Calculated properties

Compound, Symmetry, System, Functional, Result
MoSSe, -, "isolated sheet, +2% uniaxial strain in its plane, at right angles to a shortest lattice vector, other dimensions held", Stillinger-Weber (force field), "energy difference ΔE with respect to the unstrained lattice 3.711 meV per atom; σ_2D (uniaxial, tensile positive) 1.956 N/m"
HfSTe, -, isolated sheet, MS2, electronic DOS in a window of about ±0.2 eV centered on the Fermi energy 0.186 states/eV per atom
Dy₂MgMn₂, P4/mbm, -, PBE, enthalpy of formation 0.12 eV/atom
FeNiO₈W₂, C2/m, -, PBE+U, total magnetic moment per atom 0.50 μB/atom